DFT results

r2SCAN+rVV10 run on Sr2SnO4 [P42/ncm], Re substituting for Sn, 1 in 4 finished: net spin moment of the cell = 3 μB, largest spin moment on one atom = 1.663 μB
TASK run on KNa2AsS4 [No. 121], neutral vacant arsenic site (Va_As), periodic cell with 32 atoms finished: net spin moment of the cell = 1 μB, largest spin moment on one atom = 0.115 μB
LDA run on stannite Cu2CdSnTe4, tungsten substituting for cadmium (W_Cd), 1 in every 4 substituted (remark: doubtful) finished: net spin moment of the cell = 0.199 μB, largest spin moment on one atom = 0.098 μB
PBEsol run on zinc-blende BePo [F-43m], neutral H interstitial, 32-atom cell finished: net spin moment of the cell = 1 μB, largest spin moment on one atom = 0.503 μB
PBEsol+U run on LiUO3 [R3c], Hg substituting for Li, 1 in 8 finished: net spin moment of the cell = 8.998 μB, largest spin moment on one atom = 0.879 μB
PBEsol run on GeCu2O4 [C2/c], V substituting for Ge, 1 in 4 (remark: doubtful: it relaxed to a cell whose proportions differ from the given one's by over 8%) finished: net spin moment of the cell = 0.001 μB, largest spin moment on one atom = 0.497 μB
M06-SX run on In4Al3P5Sb2 [No. 8], neutral vacant indium site (Va_In) (site 3 of 4), periodic cell with 42 atoms (remark: doubtful) finished: net spin moment of the cell = 1 μB
r²SCAN run on Na3Cu2SbO6 [C2/m], Bi substituting for Cu, 1 in 6 (remark: not the ground state) finished: net spin moment of the cell = 4 μB, largest spin moment on one atom = 0.633 μB
PBEsol run on Mg2SiO4 [Cmc21], Cu substituting for Si, 1 in 6 (remark: doubtful: the cell isn't fully relaxed) finished: net spin moment of the cell = 1 μB, largest spin moment on one atom = 0.423 μB
LDA run on chalcopyrite AgInS2 [I-42d], V substituting for Ag, 25% V (remark: doubtful: the moment doesn't fit the electron count, so bands are partly filled on this k-mesh) finished: net spin moment of the cell = 3.272 μB, largest spin moment on one atom = 2.341 μB
r2SCAN+rVV10 run on Ti4MnAu3 [No. 123], zirconium substituting for titanium (Zr_Ti) (13-fold site), x_Zr = 6.25% (remark: doubtful) finished: net spin moment of the cell = 9.229 μB
PBEsol run on TeO3 [R-3c], V substituting for Te, 1 in 8 finished: net spin moment of the cell = 1 μB, largest spin moment on one atom = 0.103 μB
EV93 run on MgGaAlO4 [No. 12], germanium substituting for gallium (Ge_Ga), 1 in every 6 substituted finished: net spin moment of the cell = 0.995 μB, largest spin moment on one atom = 0.385 μB
PBEsol run on InAl5P2As4 [No. 156], neutral vacant phosphorus site (Va_P) (site 2 of 2), periodic cell with 48 atoms (remark: doubtful: the moment doesn't fit the electron count, so bands are partly filled on this k-mesh) finished: net spin moment of the cell = 0.721 μB, largest spin moment on one atom = 0.039 μB
PBEsol run on ZnSnSb2 [No. 122], lead substituting for zinc (Pb_Zn), 1 in every 10 substituted (remark: doubtful) finished: net spin moment of the cell = 0.434 μB, largest spin moment on one atom = 0.032 μB
PBEsol run on Bi2Ti4O11 [No. 12], germanium substituting for bismuth (Ge_Bi), 1 in every 6 substituted (remark: doubtful: the cell isn't fully relaxed) finished: net spin moment of the cell = 1 μB, largest spin moment on one atom = 0.159 μB
HSE06 run on FeIr4ZnGa2 [No. 123], neutral nitrogen interstitial (N_i), periodic cell with 32 atoms finished: net spin moment of the cell = 16.53 μB, largest spin moment on one atom = 3.635 μB
AM05 run on stillwellite-type PbBPO5, neutral lithium interstitial (Li_i), periodic cell with 24 atoms finished: net spin moment of the cell = 1 μB, largest spin moment on one atom = 0.063 μB
LDA run on 4M-YSeF, antimony substituting for selenium (Sb_Se) (site 4 of 4), 1 in every 16 substituted (remark: doubtful) finished: net spin moment of the cell = 0.333 μB, largest spin moment on one atom = 0.187 μB
r2SCAN+D3(BJ)-ATM run on Bi4Ge3O12 [No. 220], titanium substituting for bismuth (Ti_Bi), 1 in every 8 substituted finished: net spin moment of the cell = 1 μB, largest spin moment on one atom = 0.699 μB
r²SCAN run on pseudobrookite-type MgTi2O5, silver substituting for magnesium (Ag_Mg), 1 in every 6 substituted finished: net spin moment of the cell = 1 μB, largest spin moment on one atom = 0.481 μB
SCAN+rVV10 run on bixbyite In2O3, gold substituting for indium (Au_In) (site 1 of 2), 1 in every 16 substituted finished: net spin moment of the cell = 2 μB, largest spin moment on one atom = 0.905 μB
r2SCAN+rVV10 run on TcCl3 [No. 166], tellurium substituting for chlorine (Te_Cl) (site 2 of 3), 1 in every 18 substituted finished: net spin moment of the cell = 1 μB, largest spin moment on one atom = 1.033 μB
r2SCAN+rVV10 run on NaCrSe2 [No. 164], cobalt substituting for chromium (Co_Cr), 1 in every 9 substituted finished: net spin moment of the cell = 24 μB, largest spin moment on one atom = 3.058 μB